Relaxed structures from a DFT study of interstitial C near the interface of nitrided SiO2 on the polar faces of 4H-SiC

They can include metastable forms and reference structures, such as a clean host or a free molecule. Learned potentials proposed many of the starting structures, and made any amorphous part.

A periodic cell (C84H3N13O62Si122, charge +2), relaxed in r2SCAN:
284
Lattice="11.0972 0 0 -0.4268 11.089 0 -0.4669 -0.38 26.8402" pbc="T T T"
C 7.989 0.613 0.511
C 6.831 3.135 0.466
C 2.017 2.069 0.695
N 7.348 4.159 0.734
C 6.335 6.614 0.732
C 3.278 7.301 0.681
C 0.233 7.996 0.666
C 10.15 2.963 0.783
C 1.213 5.08 0.85
N 4.872 1.246 0.899
N 8.389 8.787 0.876
N 5.385 9.571 0.865
N 2.399 10.23 0.934
N 10.527 10.995 0.883
N 4.19 4.298 0.966
N 9.354 5.945 1.012
Si 9.719 1.139 1.316
Si 6.526 1.506 1.329
Si 4.997 7.894 1.284
Si 1.976 8.553 1.332
Si 10.058 9.31 1.29
Si 7.105 9.951 1.258
Si 1.556 0.334 1.352
Si 3.723 2.564 1.363
Si 0.792 3.343 1.415
Si 2.909 5.548 1.427
Si 8.074 7.121 1.415
Si 4.048 10.679 1.372
Si 9.091 4.314 1.484
Si 5.649 5.041 1.529
Si -0.077 6.339 1.479
C 1.569 0.384 3.236
C 9.677 1.139 3.197
C 6.693 1.861 3.16
C 3.707 2.589 3.239
C 4.989 7.771 3.195
C 1.987 8.497 3.227
C 10.125 9.249 3.197
C 7.123 10.022 3.173
C 4.121 10.713 3.249
C 0.747 3.341 3.277
C 8.828 4.109 3.272
C 5.87 4.827 3.298
C 2.881 5.567 3.289
C -0.102 6.305 3.322
C 7.984 7.068 3.272
Si 8.836 10.488 3.847
Si 6.257 0.112 3.876
Si 3.273 0.862 3.895
Si 0.299 1.61 3.885
Si 8.407 2.351 3.854
Si 5.407 3.079 3.88
Si 2.451 3.832 3.917
Si 10.58 4.579 3.937
Si 7.57 5.357 3.929
Si 4.563 6.082 3.931
Si 1.597 6.8 3.933
Si 9.699 7.554 3.915
Si 6.694 8.297 3.873
Si 3.696 8.998 3.885
Si 0.72 9.745 3.879
C 8.402 2.359 5.741
C 8.834 10.484 5.74
C 6.273 0.146 5.76
C 3.285 0.877 5.776
C 0.296 1.612 5.764
C 5.432 3.095 5.757
C 2.447 3.837 5.787
C 10.547 4.574 5.794
C 7.558 5.33 5.789
C 4.581 6.063 5.793
C 1.591 6.794 5.804
C 9.688 7.544 5.787
C 6.693 8.286 5.765
C 3.709 9.002 5.775
C 0.726 9.74 5.766
Si 1.577 0.374 6.402
Si 9.685 1.116 6.386
Si 6.705 1.866 6.409
Si 3.726 2.601 6.411
Si 0.736 3.335 6.412
Si 8.83 4.086 6.404
Si 5.854 4.823 6.423
Si 2.873 5.563 6.429
Si -0.128 6.313 6.421
Si 7.98 7.057 6.426
Si 4.994 7.789 6.43
Si 2.005 8.518 6.436
Si 10.117 9.266 6.417
Si 7.129 10.003 6.406
Si 4.135 10.733 6.415
C 1.583 0.371 8.271
C 9.686 1.112 8.256
C 6.706 1.867 8.287
C 3.735 2.608 8.278
C 0.736 3.342 8.279
C 8.826 4.092 8.265
C 5.849 4.823 8.298
C 2.879 5.565 8.292
C -0.134 6.313 8.284
C 7.981 7.049 8.304
C 4.992 7.781 8.306
C 2.004 8.517 8.319
C 10.118 9.267 8.298
C 7.125 10.001 8.288
C 4.14 10.732 8.299
Si -0.118 -0.098 8.935
Si 7.986 0.635 8.932
Si 4.998 1.371 8.939
Si 2.035 2.084 8.889
Si 10.093 2.842 8.866
Si 7.132 3.596 8.936
Si 1.164 5.1 8.896
Si 9.267 5.809 8.936
Si 6.272 6.55 8.948
Si 8.411 8.778 8.942
Si 5.42 9.5 8.949
Si 4.145 4.33 8.953
Si 3.287 7.284 8.964
Si 0.29 8.028 8.959
Si 2.429 10.242 8.959
C 2.046 2.074 10.743
C 10.087 2.841 10.709
C 1.166 5.112 10.749
C -0.109 -0.09 10.833
C 7.989 0.639 10.822
C 4.994 1.372 10.826
C 7.14 3.602 10.822
C 9.272 5.805 10.829
C 6.275 6.549 10.834
C 8.414 8.785 10.827
C 5.414 9.49 10.841
C 4.149 4.333 10.851
C 3.28 7.275 10.861
C 0.279 8.023 10.857
C 2.424 10.236 10.861
Si 0.733 3.34 11.157
Si 9.71 1.15 11.44
Si 6.701 1.878 11.444
Si 8.867 4.069 11.443
Si 7.99 7.053 11.441
Si 1.59 0.401 11.508
Si 3.706 2.605 11.467
Si 5.867 4.826 11.483
Si 2.846 5.545 11.497
Si -0.12 6.281 11.496
Si 4.987 7.757 11.499
Si 1.985 8.502 11.493
Si 10.118 9.287 11.481
Si 7.12 10.005 11.459
Si 4.141 10.733 11.467
C 0.735 3.333 12.879
C 9.727 1.177 13.333
C 6.686 1.889 13.308
C 7.999 7.064 13.301
C 7.112 10.015 13.341
C 3.69 2.616 13.37
C 8.903 4.056 13.356
C 5.906 4.837 13.391
C 2.828 5.508 13.428
C -0.126 6.258 13.443
C 4.97 7.729 13.414
C 1.969 8.492 13.372
C 10.114 9.318 13.385
C 4.139 10.719 13.352
C 1.594 0.422 13.492
Si 0.36 1.844 13.905
Si 8.408 2.364 13.93
Si 2.215 3.74 13.896
Si -0.372 4.388 13.909
Si 7.664 5.336 13.929
Si 3.686 8.99 13.933
Si 8.806 10.56 13.95
Si 6.258 0.166 13.953
Si 3.336 0.893 14.013
Si 5.425 3.133 13.993
Si 9.678 7.589 13.962
Si 6.701 8.27 13.977
Si 4.555 5.97 14.059
Si 1.57 6.739 14.087
Si 0.719 9.749 14.077
C 0.737 3.303 15.2
O 7.955 5.458 15.541
H 6.712 8.264 15.457
O 3.643 0.975 15.636
O 8.393 2.198 15.568
O 3.49 8.954 15.555
O 8.558 10.745 15.583
N 6.306 0.416 15.694
O 4.561 5.691 15.698
N 9.505 7.781 15.672
N 5.379 3.111 15.751
N 0.738 9.435 15.823
N 1.64 6.804 15.862
Si 7.928 0.761 16.2
Si 5.062 1.472 16.299
H 0.722 3.277 16.289
Si 2.139 8.447 16.299
Si 8.996 6.32 16.435
Si 5.02 4.504 16.734
O 10.371 5.447 16.689
Si -0.622 8.781 16.703
Si 0.619 6.261 17.177
O 6.138 5.168 17.715
O 0.035 7.689 17.727
O 7.925 0.877 17.78
O 3.919 3.944 17.83
O 8.247 6.759 17.768
O 2.6 8.423 17.825
O 9.748 9.692 17.828
O 4.918 1.53 17.917
Si 6.888 6.345 18.524
O 1.165 5.658 18.605
O 5.973 7.675 18.675
O 0.303 0.644 18.816
Si 4.004 2.605 18.751
O 2.527 1.998 18.974
Si 10.019 10.475 19.209
Si 7.635 0.391 19.283
O 6.05 10.339 19.338
Si 2.485 8.853 19.361
O 2.097 10.422 19.383
Si 1.74 0.74 19.561
Si 5.55 8.831 19.727
O 9.026 -0.212 19.806
O 7.438 5.812 19.946
Si 0.691 6.381 20.016
O 3.964 8.771 19.997
O 10.15 6.225 20.125
O 1.449 7.835 20.102
O 7.412 1.737 20.154
O 4.634 2.833 20.219
O -0.368 9.795 20.544
Si 8.813 5.528 20.749
O 8.939 3.9 20.886
O 6.24 8.422 21.131
O 1.429 0.857 21.167
Si 7.928 2.715 21.345
O 1.194 5.646 21.386
Si 5.138 2.63 21.73
Si 0.221 10.66 21.801
O 6.559 3.385 21.927
O 5.428 1.081 22.147
O 7.576 10.428 22.147
O 8.582 6.147 22.226
O 8.654 1.837 22.517
Si 6.594 9.198 22.479
O 10.536 0.029 22.753
O 4.003 3.133 22.761
O 1.264 9.894 22.791
Si 8.984 0.315 22.957
Si 1.292 5.78 22.979
O 5.288 9.797 23.222
O 2.339 6.926 23.44
Si 5.264 0.224 23.5
Si 7.734 6.63 23.482
O 7.319 8.176 23.462
O 1.837 4.384 23.565
O 6.407 5.712 23.683
O -0.095 6.116 23.738
O 3.713 0.229 23.88
Si 3.195 3.673 24.029
Si 2.027 10.357 24.141
O 8.658 -0.018 24.543
O 4.578 7.338 24.7
O 6.138 0.828 24.772
O 4.21 4.684 24.804
Si 5.284 5.886 24.808
O 8.63 6.561 24.818
Si 2.976 7.538 24.776
O 2.554 9.067 24.947
O 1.5 0.135 25.12
O 2.661 2.55 25.08
Si 10.117 6.065 25.081
O -0.056 2.168 25.188
O 8.251 2.321 25.397
Si 7.61 0.792 25.457
O 9.933 4.477 25.466
Si 1.428 1.659 25.646
Si 9.734 2.911 25.785
O 2.524 6.708 26.118
O -0.273 7.146 26.118
O 6.108 5.896 26.218
H 0.792 4.719 26.599

A periodic cell (C84H3N13O62Si122, charge +2), relaxed in r2SCAN:
284
Lattice="11.0972 0 0 -0.4268 11.089 0 -0.4669 -0.38 26.8402" pbc="T T T"
C 7.979 0.683 0.531
C 2.024 2.058 0.703
N 6.787 3.582 0.663
C 6.336 6.51 0.75
C 3.269 7.296 0.691
C 0.218 7.986 0.666
C 10.167 2.941 0.78
N 4.951 1.333 0.909
C 1.2 5.078 0.86
N 8.369 8.779 0.882
N 5.393 9.561 0.864
N 2.427 10.25 0.937
N 10.526 10.985 0.891
N 4.117 4.307 0.986
N 9.308 5.883 1.003
Si 9.723 1.13 1.323
Si 5.002 7.865 1.278
Si 1.985 8.565 1.333
Si 10.043 9.3 1.296
Si 7.094 9.979 1.262
Si 1.562 0.328 1.361
Si 6.597 1.701 1.353
Si 3.721 2.58 1.375
Si 0.81 3.339 1.425
Si 2.893 5.55 1.447
Si 8.047 7.094 1.418
Si 4.095 10.72 1.365
Si 9.16 4.261 1.536
Si 5.657 4.901 1.508
Si -0.093 6.323 1.474
C 1.568 0.383 3.243
C 9.678 1.139 3.207
C 6.704 1.881 3.194
C 4.989 7.77 3.191
C 1.986 8.504 3.227
C 10.12 9.245 3.202
C 7.123 10.03 3.178
C 4.131 10.73 3.243
C 3.704 2.59 3.254
C 0.748 3.34 3.285
C 8.811 4.094 3.285
C 5.855 4.813 3.301
C 2.869 5.573 3.305
C -0.113 6.305 3.318
C 7.977 7.062 3.273
Si 6.263 0.129 3.878
Si 3.275 0.865 3.901
Si 0.299 1.607 3.895
Si 8.407 2.341 3.883
Si 5.404 3.08 3.908
Si 2.452 3.834 3.93
Si 10.588 4.583 3.947
Si 7.549 5.353 3.929
Si 4.562 6.078 3.927
Si 1.592 6.805 3.936
Si 9.689 7.553 3.919
Si 6.69 8.301 3.872
Si 3.701 9.006 3.876
Si 0.716 9.744 3.883
Si 8.834 10.487 3.854
C 8.832 10.484 5.747
C 6.273 0.147 5.765
C 3.284 0.875 5.782
C 0.296 1.611 5.772
C 8.404 2.357 5.762
C 5.428 3.093 5.778
C 2.444 3.836 5.798
C 10.543 4.574 5.8
C 7.553 5.327 5.791
C 4.579 6.064 5.793
C 1.585 6.796 5.807
C 9.684 7.542 5.791
C 6.691 8.286 5.765
C 3.708 9.005 5.771
C 0.723 9.74 5.77
Si 1.576 0.372 6.409
Si 9.686 1.113 6.398
Si 6.703 1.863 6.422
Si 3.722 2.599 6.422
Si 0.735 3.333 6.421
Si 8.825 4.086 6.414
Si 5.849 4.824 6.432
Si 2.871 5.565 6.432
Si -0.132 6.315 6.427
Si 7.976 7.056 6.428
Si 4.992 7.789 6.43
Si 2.004 8.52 6.438
Si 10.115 9.264 6.422
Si 7.126 10.003 6.411
Si 4.136 10.732 6.419
C 1.581 0.369 8.277
C 9.686 1.109 8.267
C 6.705 1.865 8.299
C 3.732 2.606 8.288
C 0.733 3.341 8.286
C 8.824 4.091 8.273
C 5.846 4.823 8.306
C 2.877 5.565 8.296
C -0.136 6.312 8.289
C 7.978 7.047 8.307
C 4.99 7.78 8.308
C 2.004 8.516 8.322
C 10.116 9.264 8.303
C 7.123 9.999 8.294
C 4.139 10.731 8.304
Si -0.119 -0.101 8.943
Si 7.984 0.632 8.94
Si 4.996 1.369 8.947
Si 2.033 2.082 8.897
Si 10.091 2.841 8.874
Si 7.129 3.595 8.944
Si 1.162 5.099 8.902
Si 9.265 5.808 8.942
Si 8.409 8.776 8.947
Si 4.143 4.329 8.959
Si 6.27 6.549 8.953
Si 3.286 7.283 8.968
Si 0.29 8.027 8.963
Si 5.418 9.499 8.954
Si 2.428 10.24 8.964
C 2.044 2.072 10.75
C 10.085 2.839 10.716
C -0.11 -0.093 10.84
C 7.987 0.636 10.829
C 4.992 1.369 10.833
C 7.138 3.6 10.829
C 1.165 5.11 10.754
C 9.27 5.804 10.835
C 6.274 6.547 10.839
C 8.413 8.782 10.832
C 5.413 9.488 10.846
C 4.147 4.331 10.857
C 3.279 7.274 10.865
C 0.278 8.021 10.861
C 2.423 10.234 10.866
Si 0.731 3.338 11.164
Si 9.708 1.147 11.447
Si 8.865 4.067 11.45
Si 7.989 7.051 11.447
Si 1.589 0.398 11.514
Si 6.7 1.875 11.451
Si 3.704 2.603 11.473
Si 5.865 4.824 11.489
Si 2.845 5.543 11.502
Si -0.122 6.279 11.501
Si 4.986 7.755 11.504
Si 1.984 8.5 11.498
Si 10.117 9.284 11.487
Si 7.119 10.002 11.465
Si 4.14 10.73 11.473
C 0.734 3.331 12.885
C 9.726 1.174 13.34
C 6.685 1.886 13.315
C 7.998 7.061 13.306
C 7.112 10.012 13.346
C 3.689 2.613 13.376
C 8.902 4.053 13.363
C 5.905 4.834 13.397
C 2.827 5.505 13.433
C -0.127 6.256 13.448
C 4.97 7.726 13.419
C 1.969 8.489 13.376
C 10.113 9.315 13.391
C 4.139 10.716 13.357
C 1.593 0.419 13.498
Si 0.359 1.841 13.911
Si 8.407 2.361 13.937
Si 2.214 3.738 13.902
Si -0.373 4.385 13.915
Si 7.663 5.334 13.934
Si 3.685 8.987 13.938
Si 6.257 0.162 13.958
Si 3.335 0.89 14.018
Si 5.423 3.13 13.998
Si 9.677 7.586 13.968
Si 6.7 8.267 13.982
Si 8.806 10.556 13.955
Si 4.554 5.966 14.066
Si 1.569 6.736 14.091
Si 0.719 9.746 14.082
C 0.737 3.3 15.206
O 7.954 5.456 15.546
H 6.711 8.26 15.463
O 3.642 0.97 15.641
O 8.392 2.193 15.575
O 3.491 8.951 15.56
O 8.559 10.74 15.589
N 6.306 0.411 15.7
O 4.559 5.685 15.704
N 9.505 7.779 15.678
N 5.378 3.105 15.756
N 0.738 9.431 15.828
N 1.64 6.801 15.866
Si 7.928 0.756 16.206
Si 5.062 1.466 16.304
H 0.722 3.274 16.295
Si 2.14 8.443 16.303
Si 8.996 6.318 16.44
Si 5.019 4.497 16.739
O 10.371 5.444 16.693
Si -0.62 8.777 16.709
Si 0.62 6.257 17.179
O 6.141 5.157 17.717
O 0.035 7.684 17.732
O 7.926 0.866 17.787
O 3.92 3.937 17.837
O 8.248 6.755 17.774
O 2.602 8.421 17.829
O 9.755 9.691 17.834
O 4.917 1.521 17.921
Si 6.89 6.332 18.529
O 1.167 5.654 18.606
O 5.971 7.66 18.682
O 0.304 0.643 18.832
Si 4.008 2.598 18.757
O 2.53 1.994 18.988
Si 10.023 10.469 19.219
Si 7.636 0.377 19.288
O 6.051 10.325 19.341
Si 2.486 8.848 19.366
O 2.1 10.418 19.39
Si 1.744 0.736 19.574
Si 5.551 8.817 19.732
O 9.026 -0.229 19.813
O 7.442 5.792 19.947
Si 0.693 6.376 20.017
O 3.965 8.761 20.003
O 10.153 6.208 20.132
O 1.447 7.831 20.103
O 7.413 1.719 20.163
O 4.647 2.823 20.221
O -0.363 9.789 20.553
Si 8.816 5.506 20.751
O 8.943 3.878 20.89
O 6.246 8.407 21.134
O 1.436 0.849 21.181
Si 7.934 2.694 21.355
O 1.207 5.646 21.386
Si 5.143 2.613 21.734
Si 0.23 10.649 21.812
O 6.566 3.364 21.94
O 5.428 1.062 22.15
O 8.579 6.119 22.23
O 7.588 10.405 22.161
O 8.663 1.813 22.522
Si 6.602 9.178 22.483
O 10.547 0.01 22.77
O 4 3.118 22.755
O 1.277 9.88 22.796
Si 8.994 0.293 22.973
Si 1.303 5.766 22.979
O 5.293 9.775 23.224
Si 5.277 0.205 23.504
O 1.802 4.343 23.546
Si 7.727 6.603 23.482
O 2.385 6.878 23.454
O 7.322 8.151 23.466
O 6.391 5.696 23.68
O -0.08 6.136 23.735
O 3.729 0.207 23.897
Si 3.172 3.653 24.012
Si 2.041 10.335 24.149
O 8.671 -0.045 24.56
O 6.164 0.804 24.766
O 4.148 4.704 24.775
Si 5.274 5.848 24.81
O 8.623 6.52 24.818
O 4.599 7.319 24.785
Si 2.989 7.509 24.798
O 2.561 9.038 24.946
O 1.516 0.112 25.132
O 2.672 2.529 25.076
Si 10.125 6.06 25.072
O -0.03 2.153 25.192
O 8.308 2.299 25.369
Si 7.629 0.785 25.465
O 9.972 4.47 25.461
Si 1.447 1.638 25.653
Si 9.767 2.907 25.78
O 2.498 6.69 26.131
O -0.292 7.151 26.116
O 6.103 5.768 26.232
C 6.297 3.382 26.28
H 0.795 4.716 26.611

A periodic cell (C84H3N13O62Si122, charge +2), relaxed in r2SCAN:
284
Lattice="11.0972 0 0 -0.4268 11.089 0 -0.4669 -0.38 26.8402" pbc="T T T"
C 8.015 0.656 0.548
C 6.256 6.51 0.5
C 2.046 2.056 0.721
C 3.244 7.274 0.699
C 0.215 7.931 0.685
C 10.149 2.932 0.784
N 8.366 8.773 0.846
N 5.011 1.362 0.919
C 1.202 5.044 0.852
N 5.407 9.555 0.872
N 2.451 10.24 0.948
N 10.55 10.959 0.887
N 7.098 3.583 0.954
N 4.175 4.265 0.972
N 9.236 5.803 0.967
Si 7.991 7.044 1.244
Si 5.016 7.836 1.23
Si 7.105 9.992 1.243
Si 1.583 0.322 1.341
Si 9.742 1.124 1.295
Si 6.691 1.875 1.321
Si 5.834 4.786 1.33
Si 10.037 9.28 1.271
Si 3.763 2.573 1.363
Si 0.772 3.318 1.42
Si 8.786 4.114 1.4
Si 2.927 5.493 1.419
Si -0.174 6.231 1.448
Si 1.983 8.558 1.353
Si 4.143 10.747 1.351
C 1.577 0.369 3.243
C 9.69 1.123 3.204
C 6.715 1.842 3.222
C 5.854 4.833 3.232
C 7.944 7.037 3.182
C 4.977 7.762 3.163
C 1.984 8.489 3.236
C 10.118 9.226 3.189
C 7.127 10.013 3.174
C 4.14 10.724 3.245
C 3.716 2.579 3.259
C 0.747 3.323 3.29
C 8.83 4.074 3.275
C 2.87 5.55 3.288
C -0.133 6.272 3.301
Si 6.688 8.28 3.82
Si 8.83 10.48 3.829
Si 6.274 0.132 3.864
Si 3.285 0.861 3.885
Si 0.299 1.597 3.877
Si 8.406 2.344 3.869
Si 5.43 3.09 3.861
Si 2.452 3.817 3.906
Si 10.54 4.547 3.906
Si 7.546 5.323 3.871
Si 4.578 6.054 3.872
Si 1.577 6.775 3.897
Si 9.659 7.521 3.854
Si 3.707 9.001 3.853
Si 0.708 9.737 3.866
C 6.691 8.268 5.742
C 8.834 10.468 5.739
C 6.275 0.127 5.769
C 3.29 0.861 5.784
C 0.301 1.595 5.772
C 8.412 2.339 5.768
C 5.436 3.088 5.763
C 2.448 3.822 5.792
C 10.546 4.556 5.789
C 7.554 5.314 5.768
C 4.579 6.051 5.77
C 1.582 6.779 5.79
C 9.674 7.523 5.759
C 3.71 8.992 5.764
C 0.722 9.724 5.767
Si 1.583 0.359 6.393
Si 9.691 1.097 6.382
Si 6.708 1.849 6.399
Si 3.733 2.59 6.399
Si 0.738 3.323 6.399
Si 8.832 4.073 6.387
Si 5.854 4.813 6.4
Si 2.878 5.55 6.403
Si -0.134 6.291 6.393
Si 7.974 7.033 6.396
Si 4.996 7.767 6.401
Si 2.007 8.499 6.414
Si 10.112 9.24 6.394
Si 7.127 9.981 6.388
Si 4.143 10.715 6.405
C 1.583 0.356 8.277
C 9.687 1.095 8.264
C 6.703 1.855 8.295
C 3.735 2.597 8.284
C 0.735 3.33 8.283
C 8.824 4.083 8.266
C 5.847 4.815 8.296
C 2.878 5.556 8.286
C -0.138 6.302 8.276
C 7.977 7.036 8.295
C 4.991 7.769 8.299
C 2.004 8.504 8.317
C 10.116 9.249 8.294
C 7.124 9.985 8.289
C 4.138 10.719 8.306
Si -0.116 -0.118 8.933
Si 7.986 0.617 8.929
Si 5 1.354 8.94
Si 2.039 2.07 8.889
Si 10.094 2.828 8.861
Si 7.132 3.583 8.931
Si 4.149 4.319 8.947
Si 1.167 5.088 8.888
Si 9.269 5.795 8.928
Si 6.274 6.535 8.94
Si 8.412 8.759 8.935
Si 5.422 9.482 8.945
Si 3.291 7.269 8.957
Si 0.293 8.011 8.951
Si 2.433 10.223 8.959
C 10.084 2.832 10.711
C -0.109 -0.103 10.838
C 7.985 0.628 10.827
C 4.991 1.361 10.835
C 2.048 2.061 10.752
C 7.137 3.594 10.826
C 1.165 5.105 10.751
C 9.271 5.797 10.83
C 6.274 6.541 10.837
C 8.413 8.775 10.83
C 5.412 9.479 10.847
C 4.147 4.324 10.858
C 3.28 7.265 10.866
C 0.278 8.012 10.86
C 2.423 10.223 10.87
Si 0.725 3.337 11.159
Si 9.704 1.143 11.445
Si 8.861 4.065 11.445
Si 7.986 7.047 11.447
Si 1.586 0.392 11.522
Si 6.695 1.874 11.454
Si 3.702 2.6 11.481
Si 5.862 4.822 11.493
Si 2.841 5.539 11.51
Si -0.124 6.275 11.504
Si 4.982 7.749 11.509
Si 1.979 8.491 11.506
Si 10.114 9.279 11.489
Si 7.114 9.999 11.468
Si 4.136 10.726 11.482
C 0.744 3.317 12.883
C 9.728 1.166 13.337
C 6.686 1.882 13.318
C 8.001 7.055 13.307
C 3.694 2.608 13.385
C 8.908 4.044 13.357
C 5.911 4.829 13.402
C 2.83 5.498 13.449
C 4.971 7.719 13.426
C 1.969 8.476 13.386
C 10.113 9.309 13.394
C 7.11 10.007 13.351
C 4.139 10.709 13.369
C 1.597 0.41 13.506
C -0.122 6.244 13.454
Si 0.356 1.835 13.917
Si 8.407 2.358 13.941
Si 2.211 3.733 13.916
Si -0.372 4.378 13.923
Si 7.669 5.33 13.944
Si 6.254 0.163 13.978
Si 3.337 0.889 14.044
Si 5.424 3.131 14.022
Si 9.676 7.582 13.979
Si 6.7 8.262 13.992
Si 3.681 8.981 13.956
Si 8.802 10.554 13.965
Si 4.558 5.963 14.088
Si 1.566 6.729 14.128
Si 0.716 9.739 14.099
C 0.73 3.293 15.209
O 7.977 5.445 15.549
H 6.714 8.255 15.471
O 8.397 2.197 15.573
O 3.483 8.945 15.574
O 8.552 10.747 15.592
N 6.304 0.423 15.714
O 3.65 0.98 15.663
O 4.581 5.691 15.723
N 9.507 7.77 15.683
N 5.383 3.116 15.774
N 0.733 9.425 15.836
N 1.639 6.796 15.902
Si 7.928 0.766 16.223
Si 5.066 1.482 16.343
H 0.71 3.267 16.297
Si 2.134 8.443 16.334
Si 9.015 6.305 16.454
O 10.393 5.439 16.706
Si -0.632 8.779 16.723
Si 5.047 4.512 16.776
Si 0.616 6.264 17.243
O 6.186 5.165 17.735
O 7.916 0.902 17.794
O 8.287 6.743 17.793
O 0.022 7.697 17.752
O 9.729 9.698 17.828
O 3.953 3.966 17.877
O 2.583 8.436 17.857
O 4.942 1.562 17.959
Si 6.929 6.344 18.562
O 1.116 5.673 18.689
O 6.008 7.676 18.653
O 0.362 0.617 18.759
Si 4.024 2.63 18.817
O 2.546 2.007 18.96
Si 10.044 10.493 19.201
Si 7.649 0.417 19.31
O 6.085 10.339 19.341
Si 2.508 8.861 19.405
O 2.156 10.438 19.43
Si 1.77 0.747 19.559
Si 5.59 8.824 19.722
O 9.068 -0.145 19.794
O 7.476 5.841 19.988
O 4.004 8.75 19.99
Si 0.704 6.395 20.133
O 1.464 7.853 20.144
O 7.408 1.764 20.168
O 4.586 2.861 20.308
O 10.163 6.268 20.34
O -0.346 9.817 20.532
O 8.969 3.91 20.928
Si 8.793 5.538 20.885
O 1.416 0.897 21.146
O 6.309 8.395 21.101
Si 7.929 2.736 21.369
O 1.304 5.668 21.463
Si 5.137 2.76 21.831
Si 0.223 10.698 21.798
O 6.583 3.493 21.884
O 7.562 10.471 22.081
O 5.438 1.227 22.278
O 8.397 6.046 22.375
Si 6.608 9.226 22.434
O 8.611 1.839 22.547
O 10.524 0.069 22.718
O 1.271 9.945 22.784
O 4.09 3.404 22.876
Si 8.968 0.308 22.963
Si 1.398 5.839 23.063
O 5.245 9.809 23.073
Si 5.295 0.221 23.53
O 2.485 6.973 23.491
O 7.362 8.268 23.456
O 1.907 4.478 23.744
O -0.029 6.197 23.744
Si 7.704 6.722 23.654
O 3.744 0.225 23.901
Si 2.026 10.4 24.148
Si 3.306 3.835 24.218
O 6.367 5.985 24.187
O 8.677 -0.166 24.513
O 6.161 3.191 24.618
O 6.216 0.625 24.824
O 8.725 6.704 24.888
Si 2.983 7.603 24.884
O 2.474 9.106 24.982
O 1.522 0.213 25.104
O 4.197 4.894 25.096
Si 10.173 6.072 25.082
O 4.578 7.514 25.132
O 0.086 2.293 25.201
O 2.8 2.596 25.152
C 6.91 3.835 25.167
O 8.463 2.129 25.328
O 9.934 4.484 25.408
Si 5.299 6.071 25.401
Si 7.695 0.673 25.498
Si 1.528 1.722 25.678
Si 9.811 2.905 25.796
O -0.222 7.142 26.141
O 2.406 6.735 26.157
H 0.786 4.662 26.602
